Crystal & Case & Functional & Remark & Formation energy relative to 0.875 perovskite SrTiO3 + 0.125 perovskite LaAlO3 [meV per formula unit] \\
\hline
perovskite-type SrTiO3 in which lanthanum replaces 1 of the strontium atoms and aluminum replaces 1 of the titanium atoms in 8 formula units & one quasi-random cell, stress-free & HSE06 on r2SCAN+rVV10 geometries & not checked against measurements & 28.4 \\